DFT results

monoclinic HfO2 (P21/c), Si on Hf's site next to interstitial Li, in its lowest form at each charge | HSE06 (remark: not checked against measurements) | minimum principal component of the elastic dipole tensor, charge state -1, Fermi level at the valence band maximum (positive for expansion) 6.5 eV | second-largest principal value of the elastic dipole tensor P_ij at q = -1 with the Fermi level at the valence band edge (positive sign for expansion) 9.8 eV | maximum eigenvalue of the elastic dipole tensor P_ij for q = -1 and E_F = E_VBM (positive = expansive) 21.6 eV
zinc-blende InP (F-43m), Mg on In's site next to Si on In's site, in its lowest form at each charge | HSE06 | lowest principal elastic dipole moment at charge 0 (positive sign: defect expands the lattice) -9.0 eV | middle principal value of the elastic dipole tensor P_ij at q = 0 (positive = expands the crystal) -8.7 eV | highest principal component of the elastic dipole tensor, P_max (charge state 0, positive for expansion of the host) -8.1 eV
zircon-type hafnium silicate, nitrogen–silicon complex (NO–SiHf), charge-state-specific ground-state geometry | DD-r2SCAN (remark: not checked against measurements) | minimum principal component of the elastic dipole tensor, charge state +1, Fermi level at the valence band maximum (positive for expansion) -21.4 eV | second-largest principal value of the elastic dipole tensor P_ij at q = +1 with the Fermi level at the valence band edge (positive sign for expansion) -16.9 eV | maximum eigenvalue of the elastic dipole tensor P_ij for q = +1 and E_F = E_VBM (positive = expansive) -1.3 eV
wurtzite gallium nitride, beryllium–calcium complex (BeGa–CaGa), charge-state-specific ground-state geometry | HSE06 (remark: the pair may not be bound; not checked against measurements) | minimum principal component of the elastic dipole tensor, charge state -2, Fermi level at the valence band maximum (positive for expansion) 5.1 eV | second-largest principal value of the elastic dipole tensor P_ij at q = -2 with the Fermi level at the valence band edge (positive sign for expansion) 5.6 eV | maximum eigenvalue of the elastic dipole tensor P_ij for q = -2 and E_F = E_VBM (positive = expansive) 6.9 eV
diamond-cubic Ge (Fd-3m), Bi on Ge's site next to a vacancy of Ge, in its lowest form at each charge | DD-r2SCAN | lowest principal elastic dipole moment at charge 0 (positive sign: defect expands the lattice) -4.0 eV | middle principal value of the elastic dipole tensor P_ij at q = 0 (positive = expands the crystal) -0.5 eV | highest principal component of the elastic dipole tensor, P_max (charge state 0, positive for expansion of the host) 0.4 eV
diamond cubic Si (Fd-3m), Se on Si's site next to Sn on Si's site, in its lowest form at each charge | r2SCAN | lowest principal elastic dipole moment at charge 0 (positive sign: defect expands the lattice) 5.9 eV | middle principal value of the elastic dipole tensor P_ij at q = 0 (positive = expands the crystal) 10.7 eV | highest principal component of the elastic dipole tensor, P_max (charge state 0, positive for expansion of the host) 10.7 eV
quartz-type germanium dioxide, hafnium–phosphorus complex (HfGe–PGe), charge-state-specific ground-state geometry | r2SCAN (remark: not checked against measurements) | minimum principal component of the elastic dipole tensor, charge state +1, Fermi level at the valence band maximum (positive for expansion) -1.9 eV | second-largest principal value of the elastic dipole tensor P_ij at q = +1 with the Fermi level at the valence band edge (positive sign for expansion) 2.6 eV | maximum eigenvalue of the elastic dipole tensor P_ij for q = +1 and E_F = E_VBM (positive = expansive) 5.5 eV
4H-SiC (P63mc), Be on Si's site next to Ti on Si's site, in its lowest form at each charge | DD-r2SCAN (remark: not checked against measurements) | minimum principal component of the elastic dipole tensor, charge state -1, Fermi level at the valence band maximum (positive for expansion) 5.1 eV | second-largest principal value of the elastic dipole tensor P_ij at q = -1 with the Fermi level at the valence band edge (positive sign for expansion) 8.0 eV | maximum eigenvalue of the elastic dipole tensor P_ij for q = -1 and E_F = E_VBM (positive = expansive) 9.1 eV
bcc tantalum, zirconium-vacancy complex (ZrTa–VTa), ground-state configuration along the migration path | r2SCAN (remark: the same calculation in PBEsol missed its lab check) | minimum principal component of the elastic dipole tensor (positive = expansive) -9.1 eV | second-largest principal component of the elastic dipole tensor (positive if the defect expands the lattice) -3.7 eV | highest principal component of the elastic dipole tensor, P_max (positive for expansion of the host) -3.7 eV
low quartz (silica), carbon–hafnium complex (CSi–HfSi), charge-state-specific ground-state geometry | DD-r2SCAN (remark: the supercell may bias an open shell's anisotropy; not checked against measurements) | minimum principal component of the elastic dipole tensor, charge state +1, Fermi level at the valence band maximum (positive for expansion) 0.0 eV | second-largest principal value of the elastic dipole tensor P_ij at q = +1 with the Fermi level at the valence band edge (positive sign for expansion) 2.7 eV | maximum eigenvalue of the elastic dipole tensor P_ij for q = +1 and E_F = E_VBM (positive = expansive) 6.3 eV
cubic yttrium oxide (#206), hafnium–nitrogen complex (HfY–NO), charge-state-specific ground-state geometry | HSE06 (remark: not checked against measurements) | lowest principal elastic dipole moment at charge 0 (positive sign: defect expands the lattice) -6.8 eV | middle principal value of the elastic dipole tensor P_ij at q = 0 (positive = expands the crystal) -6.1 eV | highest principal component of the elastic dipole tensor, P_max (charge state 0, positive for expansion of the host) -2.7 eV
β-silicon nitride, iron substituting for silicon (FeSi), charge-state-specific ground-state geometry | HSE06 (remark: the supercell may bias an open shell's anisotropy; not checked against measurements) | minimum principal component of the elastic dipole tensor, charge state -2, Fermi level at the valence band maximum (positive for expansion) 12.3 eV | second-largest principal value of the elastic dipole tensor P_ij at q = -2 with the Fermi level at the valence band edge (positive sign for expansion) 17.8 eV | maximum eigenvalue of the elastic dipole tensor P_ij for q = -2 and E_F = E_VBM (positive = expansive) 20.9 eV
zinc blende gallium arsenide (#216), gallium–tellurium complex (GaAs–TeAs), charge-state-specific ground-state geometry | r2SCAN (remark: the spin is unsure) | minimum principal component of the elastic dipole tensor, charge state +1, Fermi level at the valence band maximum (positive for expansion) 1.2 eV | second-largest principal value of the elastic dipole tensor P_ij at q = +1 with the Fermi level at the valence band edge (positive sign for expansion) 11.6 eV | maximum eigenvalue of the elastic dipole tensor P_ij for q = +1 and E_F = E_VBM (positive = expansive) 12.8 eV
corundum (alumina), lanthanum–magnesium complex (LaAl–MgAl), charge-state-specific ground-state geometry | DD-r2SCAN (remark: the supercell may bias an open shell's anisotropy; not checked against measurements) | lowest principal elastic dipole moment at charge 0 (positive sign: defect expands the lattice) 27.4 eV | middle principal value of the elastic dipole tensor P_ij at q = 0 (positive = expands the crystal) 38.2 eV | highest principal component of the elastic dipole tensor, P_max (charge state 0, positive for expansion of the host) 45.9 eV
cassiterite (tin dioxide), aluminum–indium complex (AlSn–InSn), charge-state-specific ground-state geometry | r2SCAN (remark: the pair may not be bound; not checked against measurements) | minimum principal component of the elastic dipole tensor, charge state -2, Fermi level at the valence band maximum (positive for expansion) -6.2 eV | second-largest principal value of the elastic dipole tensor P_ij at q = -2 with the Fermi level at the valence band edge (positive sign for expansion) -3.7 eV | maximum eigenvalue of the elastic dipole tensor P_ij for q = -2 and E_F = E_VBM (positive = expansive) -1.1 eV
monoclinic zirconia, gallium–gallium complex (GaZr–GaZr), charge-state-specific ground-state geometry | DD-r2SCAN (remark: not checked against measurements) | lowest principal elastic dipole moment at charge 0 (positive sign: defect expands the lattice) -9.9 eV | middle principal value of the elastic dipole tensor P_ij at q = 0 (positive = expands the crystal) -7.4 eV | highest principal component of the elastic dipole tensor, P_max (charge state 0, positive for expansion of the host) 3.8 eV
HZO (HfZrO₄) (#7), tantalum–vacancy complex (TaHf–VZr), atomically ordered alloy, global-minimum geometry for each charge state q | HSE06 (remark: not checked against measurements) | minimum principal component of the elastic dipole tensor, charge state -1, Fermi level at the valence band maximum (positive for expansion) -6.2 eV | second-largest principal value of the elastic dipole tensor P_ij at q = -1 with the Fermi level at the valence band edge (positive sign for expansion) 0.3 eV | maximum eigenvalue of the elastic dipole tensor P_ij for q = -1 and E_F = E_VBM (positive = expansive) 11.8 eV
bixbyite indium oxide (#206), magnesium–nitrogen complex (MgIn–NO), charge-state-specific ground-state geometry | r2SCAN (remark: the supercell may bias an open shell's anisotropy; not checked against measurements) | minimum principal component of the elastic dipole tensor, charge state +2, Fermi level at the valence band maximum (positive for expansion) 1.5 eV | second-largest principal value of the elastic dipole tensor P_ij at q = +2 with the Fermi level at the valence band edge (positive sign for expansion) 4.8 eV | maximum eigenvalue of the elastic dipole tensor P_ij for q = +2 and E_F = E_VBM (positive = expansive) 7.6 eV
ZrSiO4 (I41/amd), La on Zr's site next to a vacancy of O, in its lowest form at each charge | r2SCAN (remark: not checked against measurements) | minimum principal component of the elastic dipole tensor, charge state -1, Fermi level at the valence band maximum (positive for expansion) 12.3 eV | second-largest principal value of the elastic dipole tensor P_ij at q = -1 with the Fermi level at the valence band edge (positive sign for expansion) 18.9 eV | maximum eigenvalue of the elastic dipole tensor P_ij for q = -1 and E_F = E_VBM (positive = expansive) 20.3 eV
zinc-blende GaSb (F-43m), Si on Sb's site next to interstitial H, in its lowest form at each charge | DD-r2SCAN (remark: not checked against measurements) | lowest principal elastic dipole moment at charge 0 (positive sign: defect expands the lattice) -1.8 eV | middle principal value of the elastic dipole tensor P_ij at q = 0 (positive = expands the crystal) -1.8 eV | highest principal component of the elastic dipole tensor, P_max (charge state 0, positive for expansion of the host) 0.9 eV
monoclinic gallium oxide, iron–zinc complex (FeGa–ZnGa), charge-state-specific ground-state geometry | r2SCAN (remark: the supercell may bias an open shell's anisotropy; not checked against measurements) | minimum principal component of the elastic dipole tensor, charge state -1, Fermi level at the valence band maximum (positive for expansion) 4.9 eV | second-largest principal value of the elastic dipole tensor P_ij at q = -1 with the Fermi level at the valence band edge (positive sign for expansion) 5.4 eV | maximum eigenvalue of the elastic dipole tensor P_ij for q = -1 and E_F = E_VBM (positive = expansive) 5.7 eV
cubic magnesium oxide (MgO) (#225), sodium–titanium complex (NaMg–TiMg), charge-state-specific ground-state geometry | r2SCAN (remark: the supercell may bias an open shell's anisotropy; not checked against measurements) | lowest principal elastic dipole moment at charge 0 (positive sign: defect expands the lattice) 4.9 eV | middle principal value of the elastic dipole tensor P_ij at q = 0 (positive = expands the crystal) 6.2 eV | highest principal component of the elastic dipole tensor, P_max (charge state 0, positive for expansion of the host) 7.2 eV
cubic BAs (F-43m), Si on As's site next to interstitial H, in its lowest form at each charge | DD-r2SCAN (remark: the pair may not be bound; not checked against measurements) | minimum principal component of the elastic dipole tensor, charge state -2, Fermi level at the valence band maximum (positive for expansion) 1.9 eV | second-largest principal value of the elastic dipole tensor P_ij at q = -2 with the Fermi level at the valence band edge (positive sign for expansion) 2.2 eV | maximum eigenvalue of the elastic dipole tensor P_ij for q = -2 and E_F = E_VBM (positive = expansive) 9.3 eV
CuAu-I ordered InGaAs₂, sulfur substituting for arsenic (SAs), atomically ordered alloy, global-minimum geometry for each charge state q | DD-r2SCAN (remark: not checked against measurements) | minimum principal component of the elastic dipole tensor, charge state +1, Fermi level at the valence band maximum (positive for expansion) -2.5 eV | second-largest principal value of the elastic dipole tensor P_ij at q = +1 with the Fermi level at the valence band edge (positive sign for expansion) -0.3 eV | maximum eigenvalue of the elastic dipole tensor P_ij for q = +1 and E_F = E_VBM (positive = expansive) 0.8 eV